Calculated properties

r2SCAN+rVV10 with HSE06 band edges gives tetragonal MoSi2(101) on top of cubic La2Zr2O7(110) (remark: this method failed a lab check: a barrier's change between two metals on one substrate) a Schottky barrier height for electrons of 1.88 eV and a Schottky barrier height for holes of 3.67 eV. r2SCAN+rVV10 with HSE06 band edges predicts that Pnnm NiSb2(101) on Cmcm BaZnOS(110) (remark: this method failed a lab check: a barrier's change between two metals on one substrate) has a Schottky barrier height for electrons of 2.41 eV and a Schottky barrier height for holes of 0.97 eV.